Simulation summary

Calculations on an O atom (bonded to 3 In and 1 Zn; 2.73 Å from the defect) at an O vacancy holding two H (charge 0; as two H on metals; the missing O was bonded to 3 In and 1 Zn; nearest metals In at 2.0 Å, Zn at 2.3 Å, In at 2.5 Å, In at 2.5 Å and Zn at 2.6 Å) in non-crystalline In–Ga–Zn oxide with [In]:[Ga]:[Zn] = 2:1:3 with LAK on r2SCAN geometries (remark: such values missed their lab check; a learned potential made the glass) yield a ¹⁷O quadrupolar coupling constant C_Q of -2.60 MHz.